| formula | case | functional | remark | Arrhenius-form activation energy for release of the gaseous product from the surface at 250 °C [eV] | base-10 logarithm of the product desorption rate constant in s⁻¹ at 250 °C |
|---|---|---|---|---|---|
| amorphous SiO2 surface bearing 4.1 OH groups per nm² | reaction C6H15OSi* + H* → C6H16OSi at a full inhibitor layer of butyl(dimethylamino)dimethylsilane (bound by SiMe2(nBu)(NMe2) + H* → SiC6H15* + C2H7N; 2.1 per nm²), A = 1.45 nm² per cell | transition-state theory on rev-vdW-DF2//r²SCAN+rVV10 | r2SCAN+rVV10 missed its lab check on layers' densities and losses; one patch of a glass that a learned potential made; the slab has a lower form; with estimated vibrations | 0.78 | 10.4 |